Relaxed structures from a DFT study of Sn on Hf's site next to Y on Hf's site in HfO2 (P21/c)

They can include metastable forms, forms that only their symmetry keeps from distorting, and reference structures, such as a clean host or a free molecule. Many lattices were held, and may come from another functional. Learned potentials proposed many of the starting structures, and made any amorphous part.

A supercell with the defect (46 Hf, 96 O, 1 Sn and 1 Y atoms, net moment 1 μB), relaxed in HSE06:
144
Lattice="-4.2489 10.3633 -5.2169 4.2489 10.3633 5.2169 11.0918 -5.1816 -5.2374" pbc="T T T"
Sn 7.747 5.23 -8.762
O 6.189 6.463 -8.002
O 6.652 3.807 -7.709
O 6.632 9.015 -7.723
O 8.472 0.871 -7.038
O 3.364 6.049 -7.031
O 8.527 6.062 -7.024
O 8.454 11.256 -7.009
Hf 5.058 4.966 -6.746
Hf 5.073 10.154 -6.749
Hf 7.312 2.354 -6.287
Hf 2.191 7.563 -6.307
Hf 7.316 7.562 -6.314
O 9.011 -1.697 -6.023
O 3.914 3.448 -6.04
O 9.017 3.465 -6.03
O 3.912 8.638 -6.034
O 9.022 8.641 -6.028
O -1.208 8.651 -6.012
O 10.744 -3.759 -5.513
O 10.839 1.292 -5.361
O 5.742 6.441 -5.365
O 0.669 11.543 -5.356
O 10.854 11.66 -5.351
O 5.739 1.248 -5.335
O 0.626 6.431 -5.341
O 10.85 6.448 -5.317
O 5.733 11.618 -5.339
O 6.214 3.927 -5.12
O 1.116 9.069 -5.101
O 6.221 9.106 -5.119
O -2.595 11.988 -4.519
O 8.045 1.72 -4.414
O 2.941 6.901 -4.431
O 8.04 6.909 -4.427
O 2.931 12.09 -4.415
O 8.03 12.097 -4.416
Hf 9.764 2.811 -4.151
Hf 9.737 13.158 -4.155
Hf 9.775 -2.338 -4.136
Hf 4.653 2.804 -4.146
Hf -0.443 7.969 -4.138
Hf 4.659 7.984 -4.147
Hf 9.764 7.994 -4.141
Y -0.524 13.107 -4.115
Hf 4.647 13.17 -4.145
Hf 6.862 0.213 -3.693
Hf 11.978 0.236 -3.704
Hf 1.768 5.4 -3.714
Hf 6.874 5.393 -3.707
Hf 11.982 5.411 -3.703
Hf 1.775 10.566 -3.693
Hf 6.868 10.573 -3.702
Hf 11.975 10.584 -3.709
Hf 6.877 15.766 -3.708
O 8.585 -0.861 -3.419
O 3.483 4.317 -3.443
O 8.596 4.32 -3.427
O -1.574 9.49 -3.388
O 3.49 9.485 -3.421
O 8.592 9.501 -3.425
O 3.476 14.678 -3.422
O 8.591 14.672 -3.419
O 5.3 1.334 -2.736
O 10.401 1.344 -2.73
O 0.192 6.503 -2.732
O 5.309 6.51 -2.739
O 10.427 6.521 -2.722
O 5.313 11.698 -2.739
O 10.406 11.695 -2.733
O 5.312 16.88 -2.733
O 0.244 11.612 -2.641
O 5.783 -1.337 -2.505
O 5.786 3.838 -2.524
O 0.643 3.867 -2.548
O 10.902 3.855 -2.511
O 0.691 8.998 -2.49
O 5.794 9.021 -2.509
O 10.895 9.032 -2.501
O 5.788 14.212 -2.515
O 0.694 14.241 -2.45
O 2.512 0.876 -1.839
O 7.605 0.863 -1.811
O 7.613 6.044 -1.819
O 2.504 6.052 -1.826
O 12.75 6.069 -1.824
O 2.543 11.25 -1.813
O 7.608 11.222 -1.813
O 2.512 16.434 -1.817
Hf 4.223 -0.227 -1.538
Hf 4.221 4.947 -1.535
Hf -0.9 4.983 -1.527
Hf 9.328 4.965 -1.536
Hf -0.829 10.139 -1.482
Hf 4.226 10.145 -1.534
Hf 9.326 10.144 -1.535
Hf -0.91 15.342 -1.531
Hf 4.224 15.331 -1.547
Hf 1.324 2.409 -1.218
Hf 6.429 2.376 -1.083
Hf 11.532 2.381 -1.097
Hf 1.342 7.543 -1.088
Hf 6.437 7.544 -1.094
Hf 11.555 7.568 -1.085
Hf 1.327 12.74 -1.091
Hf 6.437 12.736 -1.103
Hf 1.349 17.91 -1.093
O 2.991 3.466 -0.887
O 8.17 3.447 -0.821
O 13.276 3.452 -0.825
O 3.049 8.645 -0.805
O 8.158 8.628 -0.82
O 3.045 13.834 -0.814
O 4.856 6.442 -0.123
O 9.993 6.436 -0.123
O 4.883 11.618 -0.138
O 5.383 3.948 0.057
O 10.469 3.933 0.101
O 0.225 3.979 0.093
O 0.25 9.121 0.122
O 5.358 9.101 0.106
O 10.46 9.102 0.106
O 0.225 14.303 0.131
O 5.359 14.289 0.086
O 0.202 19.583 0.142
O 2.061 6.916 0.802
O 7.174 6.887 0.787
O 12.308 6.908 0.794
O 2.072 12.081 0.793
O 7.182 12.085 0.785
O 2.059 17.281 0.806
Hf 3.793 7.975 1.071
Hf 8.889 7.975 1.066
Hf 3.775 13.183 1.05
Hf 5.987 5.371 1.51
Hf 6.02 10.575 1.496
O 2.607 9.485 1.806
O 7.726 9.48 1.788
O 2.591 14.674 1.804
O 2.554 4.379 1.857
O 4.451 11.695 2.438
O 4.441 6.517 2.49
O 4.921 9.02 2.723
Hf 3.34 10.114 3.652
